Computed values

Formula	Space group	Method	Remark	Result
Cu<sub>6</sub>Ga<sub>5</sub>Sc<sub>3</sub>	Immm	r²SCAN	-	volume-normalized absorption cross section of a small nanosphere in water (400–700 nm) 20 μm²/μm³; volume-normalized absorption cross section of a small nanosphere in water (700–1350 nm) 5.1 μm²/μm³
BaPd2Au	R-3m	r²SCAN	-	intensity reflection coefficient at 450 nm 50 %; intensity reflection coefficient at 550 nm 51 %; intensity reflection coefficient at 633 nm 53 %; intensity reflection coefficient at 650 nm 54 %
K<sub>3</sub>O<sub>6</sub>Sc<sub>2</sub>Tl	C2/m	r2SCAN shifted to the HSE06 gap	-	direct-transition absorption onset at α = 1 × 10⁴ cm⁻¹ 3.95 eV; calculated absorption threshold measured from the band-gap energy 0.23 eV; direct-transition absorption onset at α = 10 × 10⁴ cm⁻¹ 4.23 eV; linear absorption coefficient (direct transitions, 589 nm) 0.00 per μm; ideal solar cell efficiency for a 0.5 μm thick absorber with direct absorption only 0.1 %
GaIn<sub>5</sub>Sr<sub>6</sub>	Cmmm	r²SCAN	-	mean Bader atomic volume of strontium 21.8 Å3; mean Bader atomic volume of indium 44.2 Å3; mean Bader atomic volume of gallium 40.5 Å3
Nd3BeCrS7	P63	HSE	4f levels left out	calculated smallest direct gap 2.12 eV
CoSb2F12	P-1	r2SCAN+U+rVV10	-	rigidity modulus 19.1 GPa; modulus of elasticity in tension 46.8 GPa; transverse contraction ratio 0.23; calculated density 4.59 g cm⁻³; bulk modulus 27.8 GPa; universal anisotropy index A^U 0.46
CaIn<sub>5</sub>S<sub>8</sub>	F-43m	r2SCAN+rVV10	-	Im ε<sub>inter</sub> at ħω = 0.5 eV 1.7; Im ε<sub>inter</sub> at ħω = 0.75 eV 4.2; Im ε<sub>inter</sub> at ħω = 1 eV 0.63; Im ε<sub>inter</sub> at ħω = 1.25 eV 0.09; Im ε<sub>inter</sub> at ħω = 1.5 eV 0.13; Im ε<sub>inter</sub> at ħω = 2 eV 0.02
Ba<sub>6</sub>Cl<sub>3</sub>S<sub>2</sub>Sb	C2/m	r2SCAN+rVV10	-	width of the hyperbolic region 0.00 eV; mean imaginary part of the interband dielectric function from 800 to 2500 nm 0.87
B<sub>2</sub>Li<sub>4</sub>O<sub>6</sub>Yb	Pnnm	HSE	-	calculated smallest direct gap 1.91 eV; calculated SOC-corrected band gap 1.31 eV; calculated minimum direct band gap with spin-orbit coupling 1.31 eV
Al<sub>4</sub>Cu<sub>2</sub>Sc<sub>5</sub>	Pbam	r²SCAN	-	mean Bader atomic volume of scandium 12.1 Å3; mean Bader atomic volume of copper 22.0 Å3; mean Bader atomic volume of aluminum 23.9 Å3
AuMg<sub>3</sub>Sr	P2<sub>1</sub>/m	r²SCAN	-	elastic stiffness constant C<sub>46</sub> 6.4 GPa
MoO<sub>33</sub>Ta<sub>12</sub>	C2	r²SCAN	-	Bader partial charge averaged over Ta sites 3.05 e; Bader partial charge averaged over Mo sites 2.78 e; Bader partial charge averaged over O sites -1.19 e